Computed values

With PET-OMAD-S (machine-learned potential), we obtain for VNbIn2O8 (P2) (remark: doubtful: the cell and its end members may not have kept one structure) a ΔE_mix vs. P2/c InNbO4 and P2/c InVO4 of 6.313 meV/atom.